Calculated properties

[HSE06 (relaxed in HSE06)] an O vacancy holding one H in amorphous In-W oxide (In:W = 14:1), Fermi level at the conduction band minimum, against ½O2 and ½H2 (remark: a learned potential made the glass; not checked against measurements; single trapped electrons weren't searched, and may be lower in hybrids; some of its traps are shallow in r2SCAN, and may ionise in a larger cell; at some sites another trap is over 1 eV lower): σ of the defect formation energy E^f over all sampled sites for q = -1 = 0.64 eV
[BEEF-vdW on rescaled rev-vdW-DF2 geometries] silver replacing one silicon atom 2.3 Å beneath the tetragonal MoSi2(110) surface terminated by molybdenum and silicon (remark: the same calculation in rev-vdW-DF2 missed its lab check on pure metals): substitution energy of Ag for Si relative to bulk Ag and bulk Si = 3.30 eV
[r2SCAN] HfO2:La (Pca2₁, 6.25% cation-site substitution, 1.56% of O sites vacant for charge balance), (001) film, 0% biaxial strain, Hf30La2O63 SQS cell, homogeneous polarization switching with polar and spacer layers interchanged (remark: the same calculation in r2SCAN+rVV10 missed its lab check; real films switch at far lower fields): intrinsic E_c from the steepest slope of the path (forward) = 16.7 MV/cm, theoretical intrinsic coercivity from the steepest slope of the polarization-reversal path, backward = 8.3 MV/cm
[r2SCAN+rVV10 on rev-vdW-DF2 geometries] bare Ni(111) substrate, ordered monolayer of the thiol C12H23F3S (R-SH → RS* + ½ H2, R = 12,12,12-trifluorododecyl), 3.85 molecules/nm², 1 per cell (remark: this kind of calculation missed its lab check; such changes were mostly too negative): work function change upon coating = 0.11 eV